Simulation summary

r²SCAN run on interfacial Ga_Ge or Ga_Si defect in the Si₀.₇₅Ge₀.₂₅/Si(001) heterostructure, 1.69 x 10^14 cm^-2 (remark: the alloy is an ordered stand-in) finished: energy of the substitutional solute deep inside the Si region, relative to the primary interface site = 0.15 eV, energy at the substitutional site in the sixth Si atomic layer relative to the main interface site = 0.14 eV, relative energy (Si site in the 3rd Si atomic layer vs. main interface site) = 0.12 eV, energy for Si-site substitution in the second atomic layer of Si with respect to the main interfacial site = 0.10 eV, relative energy when substituting for Si in the first Si atomic layer (main interface site = 0) = 0.10 eV, site energy w.r.t. the main interface site (substituting for Si, 1st Si₀.₇₅Ge₀.₂₅ atomic layer) = 0.03 eV
HSE06 run on Y substituting for Ti at the Ti(0001)/4H-SiC(0001) interface, 3.05 x 10^14 cm^-2 (remark: the contact is strongly strained; an idealized interface; the same calculation in r2SCAN failed its lab check on Si and Ge) finished: relative energy when substituting for Ti in the first Ti atomic layer (main interface site = 0) = 0.02 eV, energy for Ti-site substitution in the second atomic layer of Ti with respect to the main interfacial site = 0.00 eV, energy of the substitutional solute deep inside the Ti region, relative to the primary interface site = -0.14 eV
r²SCAN run on Ge in place of Al, Ga or In at the interface of In0.5Al0.5As on In0.5Ga0.5As(001), 1.44×10¹⁴ per cm² finished: E_rel (Ga site, In₀.₅Ga₀.₅As interior, main interface site = 0) = 0.02 eV, E_rel (In site, In₀.₅Ga₀.₅As interior, main interface site = 0) = -0.01 eV, E(In site, 8th atomic layer of In₀.₅Ga₀.₅As) − E(main interface site) = -0.01 eV, energy difference ΔE when replacing Ga in the fourth In₀.₅Ga₀.₅As atomic layer, measured from the main interface site = 0.05 eV, energy difference ΔE when replacing In in the fourth In₀.₅Ga₀.₅As atomic layer, measured from the main interface site = 0.00 eV, E(Ga site, 2nd In₀.₅Ga₀.₅As atomic layer) − E(main interface site) = 0.06 eV
r²SCAN run on C_Ge at the GaAs/Ge(110) heterointerface, 1.46 x 10^14 cm^-2 finished: energy of the substitutional solute deep inside the Ge region, relative to the primary interface site = 0.21 eV, E(Ge site, 4th atomic layer of Ge) − E(main interface site) = 0.20 eV, energy for Ge-site substitution in the second atomic layer of Ge with respect to the main interfacial site = 0.18 eV, relative energy when substituting for Ge in the first Ge atomic layer (main interface site = 0) = 0.00 eV
r²SCAN run on Pt₂Si(001)/Si(001) interface with Al substituted for Si, 1.69 x 10^14 cm^-2 (remark: the contact is strongly strained; an idealized interface; this method failed its lab check) finished: E_rel (Si site, Pt₂Si interior, main interface site = 0) = -0.04 eV
r²SCAN run on Ga dopant on the interfacial In site of the TiN(001)/InP(001) contact, 1.43 x 10^14 cm^-2 (remark: an idealized interface; this method failed its lab check on Si and Ge) finished: E_rel (In site, InP interior, main interface site = 0) = 0.20 eV, energy at the In site in the sixth atomic layer of InP relative to the main interface site = 0.20 eV, energy difference ΔE when replacing In in the fourth InP atomic layer, measured from the main interface site = 0.00 eV, E(In site, 2nd InP atomic layer) − E(main interface site) = 0.28 eV
r²SCAN run on substitutional Al on the Ga or In site at the In₀.₂₅Ga₀.₇₅As/GaAs(001) heterointerface, 1.56 x 10^14 cm^-2 finished: E_rel (Ga site, In₀.₂₅Ga₀.₇₅As interior, main interface site = 0) = 0.00 eV
r²SCAN run on substitutional O on the As or P site at the In₀.₅Ga₀.₅P/GaAs(001) heterointerface, 1.56 x 10^14 cm^-2 finished: E_rel (As site, GaAs interior, main interface site = 0) = 0.57 eV, energy for As-site substitution in the seventh GaAs atomic plane with respect to the main interfacial site = 0.57 eV, solute energy measured from the principal interface site (substitutional for As, third GaAs atomic plane) = 0.53 eV, site energy w.r.t. the main interface site (substituting for As, 1st GaAs atomic layer) = 0.23 eV, E(P site, 2nd In₀.₅Ga₀.₅P atomic layer) − E(main interface site) = 0.00 eV, E_rel (P site, In₀.₅Ga₀.₅P interior, main interface site = 0) = 0.01 eV
r²SCAN run on Cl interstitial at the Si(001)/SiO₂ interface, dimer-containing model, 1.69 x 10^14 cm^-2 (remark: energies inside the insulator are largely the cost of charging the slab; a lone dopant may differ; an idealized interface; this method failed its lab check) finished: E_rel of an interstitial in bulk Si vs. the main interface site = 2.91 eV, interfacial interstitial energy relative to the main interface site = 0.00 eV, E(X_O, interface) − E(X, main interface site) = -0.09 eV, ΔE (interstitial in SiO₂ interior minus main interface site) = 1.61 eV, E_rel (O site, SiO₂ interior, main interface site = 0) = 1.16 eV
HSE06 run on Si in place of In at the interface of Au(001) on InP(001), 1.43×10¹⁴ per cm² (remark: a nearly equal site gives another shift; an idealized interface; the same calculation in r2SCAN failed its lab check on Si and Ge) finished: E_rel (In site, InP interior, main interface site = 0) = 0.71 eV, solute energy measured from the principal interface site (substitutional for In, third InP atomic plane) = 0.00 eV, site energy w.r.t. the main interface site (substituting for In, 1st InP atomic layer) = 0.13 eV
HSE06 run on Cl as an interstitial at the interface of In0.5Ga0.5As on InP(001), 1.43×10¹⁴ per cm² (remark: a nearly equal site gives another shift) finished: ΔE (interstitial in InP interior minus main interface site) = 0.55 eV, interfacial interstitial energy relative to the main interface site = 0.00 eV, ΔE (interstitial in In₀.₅Ga₀.₅As interior minus main interface site) = -0.16 eV
HSE06 run on Sb_Si substitutional impurity at the CoSi₂(111)∥Si(111) interface, type-B orientation, 1.95 x 10^14 cm^-2 (remark: the contact is strongly strained; a lone dopant may differ; an idealized interface; the same calculation in r2SCAN failed its lab check) finished: energy of the substitutional solute deep inside the Si region, relative to the primary interface site = 0.88 eV, relative energy (Si site in the 3rd Si atomic layer vs. main interface site) = 0.53 eV, energy for Si-site substitution in the second atomic layer of Si with respect to the main interfacial site = 0.00 eV, E_rel (Si site, CoSi₂ interior, main interface site = 0) = 0.95 eV
r²SCAN run on interfacial Sb_Ge or Sb_Si defect in the Si₀.₅Ge₀.₅/Si(001) heterostructure, 1.69 x 10^14 cm^-2 (remark: the alloy is an ordered stand-in) finished: E_rel (Si site, Si₀.₅Ge₀.₅ interior, main interface site = 0) = 0.07 eV, E_rel (Ge site, Si₀.₅Ge₀.₅ interior, main interface site = 0) = 0.06 eV
r²SCAN run on interfacial Sn_Ge or Sn_Si defect in the Si₀.₅Ge₀.₅/Si(111) heterostructure, 1.95 x 10^14 cm^-2 (remark: the alloy is an ordered stand-in) finished: E_rel (Ge site, Si₀.₅Ge₀.₅ interior, main interface site = 0) = 0.04 eV
r²SCAN run on H_i at the C54-TiSi₂(010)/Si(001) interface, 1.35 x 10^14 cm^-2 (remark: the contact is strongly strained; an idealized interface; this method failed its lab check) finished: E_rel of an interstitial in bulk Si vs. the main interface site = 1.66 eV, interfacial interstitial energy relative to the main interface site = 0.00 eV, substitutional impurity energy on the Si site in the second atomic layer of C54-TiSi₂, relative to the main interface site = 0.16 eV, relative energy of the interstitial in the interior of C54-TiSi₂ (main interface site = 0) = 0.39 eV
HSE06 run on Zn substituting for Ga at the Pt(311)/GaN(10-10) interface, 2.02 x 10^14 cm^-2 (remark: this method puts another site lower; an idealized interface; the same calculation in r2SCAN failed its lab check on Si and Ge) finished: E_rel (Ga site, GaN interior, main interface site = 0) = 1.60 eV, solute energy measured from the principal interface site (substitutional for Ga, third GaN atomic plane) = 0.87 eV, site energy w.r.t. the main interface site (substituting for Ga, 1st GaN atomic layer) = -0.06 eV
r²SCAN run on interfacial As-site O in the In₀.₅Al₀.₅As/In₀.₅Ga₀.₅As(001) heterostructure, 1.44 x 10^14 cm^-2 finished: E_rel (As site, In₀.₅Ga₀.₅As interior, main interface site = 0) = 1.00 eV, energy for As-site substitution in the seventh In₀.₅Ga₀.₅As atomic plane with respect to the main interfacial site = 1.00 eV, solute energy measured from the principal interface site (substitutional for As, third In₀.₅Ga₀.₅As atomic plane) = 1.01 eV, site energy w.r.t. the main interface site (substituting for As, 1st In₀.₅Ga₀.₅As atomic layer) = 0.45 eV, E(As site, 2nd In₀.₅Al₀.₅As atomic layer) − E(main interface site) = 0.00 eV, E_rel (As site, In₀.₅Al₀.₅As interior, main interface site = 0) = 0.02 eV
r²SCAN run on interfacial Be_Ge or Be_Si defect in the Si₀.₅Ge₀.₅/Si(001) heterostructure, 1.69 x 10^14 cm^-2 (remark: the alloy is an ordered stand-in) finished: E(Ge site, 2nd Si₀.₅Ge₀.₅ atomic layer) − E(main interface site) = 0.09 eV, E(Si site, 2nd Si₀.₅Ge₀.₅ atomic layer) − E(main interface site) = 0.00 eV, E_rel (Ge site, Si₀.₅Ge₀.₅ interior, main interface site = 0) = -0.02 eV, E_rel (Si site, Si₀.₅Ge₀.₅ interior, main interface site = 0) = -0.10 eV
r²SCAN run on As in place of Si at the interface of ScSi(010) on Si(001), 1.69×10¹⁴ per cm² (remark: a lone dopant may differ; an idealized interface; this method failed its lab check) finished: energy of the substitutional solute deep inside the Si region, relative to the primary interface site = 1.50 eV, E(Si site, 7th Si atomic layer) − E(main interface site) = 1.51 eV, relative energy (Si site in the 3rd Si atomic layer vs. main interface site) = 1.57 eV, relative energy when substituting for Si in the first Si atomic layer (main interface site = 0) = 0.00 eV, solute energy measured from the principal interface site (substitutional for Si, third ScSi atomic plane) = 0.48 eV, E_rel (Si site, ScSi interior, main interface site = 0) = 0.38 eV
r²SCAN run on S_Ge at the NiGe(212)/Ge(001) interface, 1.55 x 10^14 cm^-2 (remark: a nearly equal site gives another shift; the contact is strongly strained; an idealized interface; this method failed its lab check) finished: E_rel (Ge site, NiGe interior, main interface site = 0) = 0.43 eV
HSE06 run on PtSi(001)/Si(001) interface with B substituted for Si, 0.84 x 10^14 cm^-2 (remark: another sort of site lies lower; an idealized interface; the same calculation in r2SCAN failed its lab check) finished: energy of the substitutional solute deep inside the Si region, relative to the primary interface site = 0.83 eV, relative energy (Si site in the 3rd Si atomic layer vs. main interface site) = 0.48 eV, relative energy when substituting for Si in the first Si atomic layer (main interface site = 0) = 0.00 eV, E_rel (Si site, PtSi interior, main interface site = 0) = 1.04 eV
r²SCAN run on Ge_Si substitutional impurity at the NiSi₂(111)∥Si(111) interface, type-B orientation, 1.95 x 10^14 cm^-2 (remark: an idealized interface; this method failed its lab check) finished: energy of the substitutional solute deep inside the Si region, relative to the primary interface site = 0.01 eV, energy at the substitutional site in the sixth Si atomic layer relative to the main interface site = 0.01 eV, relative energy (Si site in the 3rd Si atomic layer vs. main interface site) = 0.01 eV, energy for Si-site substitution in the second atomic layer of Si with respect to the main interfacial site = 0.01 eV, relative energy when substituting for Si in the first Si atomic layer (main interface site = 0) = 0.00 eV, site energy w.r.t. the main interface site (substituting for Si, 1st NiSi₂ atomic layer) = 0.19 eV
r²SCAN run on substitutional Ge on the Ga or In site at the In₀.₅Ga₀.₅P/GaAs(001) heterointerface, 1.56 x 10^14 cm^-2 finished: E_rel (Ga site, GaAs interior, main interface site = 0) = 0.05 eV, E(Ga site, 8th atomic layer of GaAs) − E(main interface site) = 0.05 eV, energy difference ΔE when replacing Ga in the fourth GaAs atomic layer, measured from the main interface site = 0.02 eV, E(Ga site, 2nd GaAs atomic layer) − E(main interface site) = 0.00 eV, site energy w.r.t. the main interface site (substituting for Ga, 1st In₀.₅Ga₀.₅P atomic layer) = 0.09 eV, E_rel (Ga site, In₀.₅Ga₀.₅P interior, main interface site = 0) = 0.13 eV
HSE06 run on P_Ge at the NiGe(212)/Ge(001) interface, 1.55 x 10^14 cm^-2 (remark: the contact is strongly strained; an idealized interface; the same calculation in r2SCAN failed its lab check) finished: energy of the substitutional solute deep inside the Ge region, relative to the primary interface site = 1.16 eV, relative energy (Ge site in the 3rd Ge atomic layer vs. main interface site) = 0.41 eV, E(Ge site, 2nd NiGe atomic layer) − E(main interface site) = 0.00 eV, E_rel (Ge site, NiGe interior, main interface site = 0) = 0.23 eV